HSE06+D3 predicts that Mg2Al2Te4Se (P-3m1) (-1% uniaxial strain along [1-100]) (remark: without LO-TO splitting) has a highest-frequency Γ mode without LO–TO splitting of 421 cm-1.

MACE-MPA-0 (machine-learned potential) predicts that hexagonal W2GaC (P6_3/mmc) (at 3 gigapascals) (remark: without LO-TO splitting) has a highest-frequency Γ mode without LO–TO splitting of 406 cm-1.

SOGGA predicts that monoclinic Cu2CdSnS2Se2 (C2) (remark: without LO-TO splitting) has a highest-frequency Γ mode without LO–TO splitting of 324 cm-1.

r2SCAN+rVV10 gives hexagonal ordered W0.75Mo0.25Se2 (P-6m2) (+2.4% biaxial strain in (0001), no Poisson relaxation) (remark: without LO-TO splitting) a highest-frequency Γ mode without LO–TO splitting of 346 cm-1.

r²SCAN predicts that orthorhombic RbInSe (Cmcm) (remark: without LO-TO splitting) has a highest-frequency Γ mode without LO–TO splitting of 183 cm-1.

HSE06 gives tetragonal Sn2PbSi5 (P-42m) (uniaxial strain ε = -2.25% along [001]) (remark: without LO-TO splitting) a highest-frequency Γ mode without LO–TO splitting of 439 cm-1.

MACE-MPA-0 (machine-learned potential) gives tetragonal Ta2CuAs4 (P-4m2) (remark: without LO-TO splitting) a highest-frequency Γ mode without LO–TO splitting of 242 cm-1.

PBEsol gives hexagonal Mg3Sc3Cu2 (P-62m) (remark: without LO-TO splitting) a highest-frequency Γ mode without LO–TO splitting of 292 cm-1.

r²SCAN gives cubic YGaF6 (Fm-3m) ((001) biaxial strain, ε = +1%) (remark: without LO-TO splitting) a highest-frequency Γ mode without LO–TO splitting of 636 cm-1.

PBEsol predicts that Cu2ZnSiO4 (I-4) (remark: without LO-TO splitting) has a highest-frequency Γ mode without LO–TO splitting of 842 cm-1.

Experimentally, HfS3 (P21/m) has a highest zone-centre phonon of 524 cm⁻¹ (298 K, Ag mode, Raman). MACE-MPA-0+D3(BJ) (machine-learned potential) gives HfS3 (P21/m) (remark: without LO-TO splitting) a highest-frequency Γ mode without LO–TO splitting of 482 cm-1.

r2SCAN+D3(BJ)-ATM gives trigonal RbMgInBr6 (P312) (constrained to the RbCdInBr6 lattice) (remark: without LO-TO splitting) a highest-frequency Γ mode without LO–TO splitting of 242 cm-1.

LDA predicts that C3Si (Pmma) (remark: without LO-TO splitting) has a highest-frequency Γ mode without LO–TO splitting of 1131 cm-1.

r²SCAN gives orthorhombic InAl3AsSb3 (Amm2) (remark: without LO-TO splitting) a highest-frequency Γ mode without LO–TO splitting of 343 cm-1.

r²SCAN gives orthorhombic Zn2HgSTe2 (Imm2) (remark: without LO-TO splitting) a highest-frequency Γ mode without LO–TO splitting of 246 cm-1.

PBEsol gives rhombohedral Ag3AuSe2 (R32) (uniaxial strain ε = -2% along [11-20]) (remark: without LO-TO splitting) a highest-frequency Γ mode without LO–TO splitting of 199 cm-1.